First-principles data

Q: What does HSE06 hybrid DFT give for AsCl<sub>2</sub>GaH<sub>2</sub> in Pmmn?
A: The calculated energy gap is 3.7 eV.

Q: What does HSE06 hybrid DFT give for Ba<sub>2</sub>O<sub>6</sub>PaSc in R-3?
A: The calculated E<sub>g</sub>^dir is 5.44 eV.

Q: What does HSE06 hybrid DFT give for cubic perovskite F<sub>3</sub>MgTl?
A: The calculated energy gap is 5.2 eV.

Q: What does r2SCAN meta-GGA give for Rb2AlBiH2 in Imm2 (gap: own, wavelength: 589, thickness: 500)?
A: The calculated optical absorption edge minus bandgap is 0.15 eV, the calculated Kane energy at the minimum direct band gap is 3.43 eV, the variation of the optical absorption onset with polarisation is 0.69 eV, the linear absorption coefficient at a wavelength of 589 nm is 6.28 per μm, the maximum theoretical power conversion efficiency (PCE) of a solar absorber layer 500 nm thick is 24.6 % and the n(589 nm) is 2.98.

Q: What does DD-r2SCANH with spin-orbit coupling give for LaB2N3 in P-62m?
A: The calculated energy gap is 2.9 eV.

Task: estimate the r2SCAN meta-GGA result for HfO<sub>6</sub>SnSr<sub>2</sub> in P2<sub>1</sub>/c.
Answer: electron effective mass m* 0.42 m₀

Q: What does r2SCAN meta-GGA give for In<sub>2</sub>PdY in Cmcm?
A: The formation enthalpy is -0.8 eV atom⁻¹.

Task: estimate the r2SCAN's bands with HSE06's correction to the gap (with spin-orbit coupling) result for SmAgSe2 in P3m1 (temperature: 300, carriers: holes, doping: 19) (remark: 4f levels left out).
Answer: calculated SOC-corrected band gap 2.32 eV

Q: What does r2SCAN meta-GGA give for Lu2Zr3O9 in P1 (remark: without LO-TO splitting)?
A: The top zone-centre optical mode is 765 cm^-1.

Task: estimate the r2SCAN meta-GGA result for GaLiZn in P-6m2.
Answer: formation enthalpy -0.2 eV atom⁻¹

Task: estimate the linear response in PBEsol result for Si<sub>3</sub>Th<sub>2</sub>Zn in P-6m2.
Answer: λ<sub>e</sub>-ph 0.36

Q: What does G0W0 with spin-orbit coupling give for O<sub>3</sub>PbTe in P2<sub>1</sub>/m?
A: The calculated energy gap is 3.4 eV.

Q: What does r2SCAN+rVV10 give for Cu<sub>3</sub>LiP<sub>4</sub>Sc<sub>2</sub> in P3m1?
A: The net magnetization is 0.0 μ_B/atom.

Task: estimate the HSE06 hybrid DFT result for GeInSe<sub>3</sub> in R-3.
Answer: calculated E<sub>g</sub>^dir 1.82 eV

Q: What does r2SCAN meta-GGA give for PTa<sub>2</sub> in Pnnm?
A: The ρ is 13.76 g/cm³, the energy above the convex hull of competing phases is -29 meV/atom, the cohesive energy per atom is 7.25 eV atom⁻¹ and the N(E<sub>F</sub>) is 0.39 per eV per atom.

Q: What does r2SCAN+D4 give for GeS in C2/m?
A: The formation enthalpy is -0.3 eV atom⁻¹.
Experimentally, GeS (Pnma) has a formation enthalpy of -69 kJ/mol (298 K).

Task: estimate the r2SCAN, of the electrons alone, at long wavelengths result for BKO<sub>8</sub>S<sub>2</sub> in P4/ncc.
Answer: refractive index 1.540 and birefringence Δn 0.026

Task: estimate the r2SCAN meta-GGA result for ScS in P-6m2.
Answer: largest atom-resolved magnetic moment 0.43 μ_B, J<sub>s</sub> 0.28 T, magnitude of the spin polarisation of the Fermi-level density of states 14 % and E(lowest non-FM order) − E(FM) 41 meV per magnetic atom

Task: estimate the r2SCAN meta-GGA result for In<sub>5</sub>Mg<sub>4</sub> in I4/mmm.
Answer: calculated energy gap 0.0 eV

Q: What does r2SCAN meta-GGA give for YCuAl in P-62m?
A: The ρ is 5.22 g/cm³, the energy above the convex hull of competing phases is -49 meV/atom, the cohesive energy per atom is 4.35 eV atom⁻¹ and the N(E<sub>F</sub>) is 0.60 per eV per atom.

Q: What does r2SCAN meta-GGA give for Be<sub>16</sub>C<sub>9</sub>U in P6<sub>3</sub>/mmc?
A: The ρ is 4.25 g/cm³, the energy above the convex hull of competing phases is 22 meV/atom, the cohesive energy per atom is 5.45 eV atom⁻¹ and the N(E<sub>F</sub>) is 0.06 per eV per atom.

Q: What does r2SCAN+D4 give for HOY in Pnma?
A: The net magnetization is 0.0 μ_B/atom.

Q: What does r2SCAN with spin-orbit coupling give for AgBiTl<sub>3</sub> in Amm2?
A: The r2SCAN mean spin splitting at E<sub>F</sub> is 186 meV.

Q: What does HSE06 hybrid DFT give for Sr3Ga2TiO8 in Pm?
A: The calculated energy gap is 4.5 eV.